crystal, system, functional, remark, d_min(C_ads-La_surf) [Å], d_min(O_ads-La_surf) [Å], d_min(C_ads-O_surf) [Å], smallest H-acceptor separation among surface-donated O-H···O hydrogen bonds [Å], "largest Co-C bond length change, adsorbed minus free molecule [Å]", "largest C-O bond length change, adsorbed minus free molecule [Å]"
"dicobalt hexacarbonyl tert-butylacetylene adsorbed on hydroxylated hexagonal La2O3(0001), with 10.0 OH per nm²", molecularly adsorbed at 0.83 per nm², r2SCAN+rVV10, "one of several forms of this termination; the surface is metastable, as it has a lower form; a bond of the surface opens", 3.11, 2.69, 1.32, 2.29, 0.169, 0.105